free-standing (100) slab of polar orthorhombic (Pca21) ZrO2 with 2 cation layers, bulk P ∥ c, clean slab by HSE06 on r2SCAN+rVV10 geometries (remark: not checked against measurements; the film left that phase as it relaxed, and what it became depends on the search) => surface excess energy per unit area relative to the parent crystal, averaged over both sides 1.203 J m⁻², energy above the bulk monoclinic (P21/c) polymorph 1029.2 meV per cation, size of the vacuum-level shift from one face to the other 0.00 eV
Pbcn HfO2 (011) slab in vacuum (3 cation layers), Miller indices referred to a 4.9 × 5.7 × 5.2 Å cell, clean surface by r2SCAN+rVV10 (remark: not checked against measurements; the film left that phase as it relaxed, and what it became depends on the search) => surface excess energy per unit area relative to the parent crystal, averaged over both sides 1.818 J m⁻², energy above the bulk monoclinic (P21/c) polymorph 1552.2 meV per cation, size of the vacuum-level shift from one face to the other 0.00 eV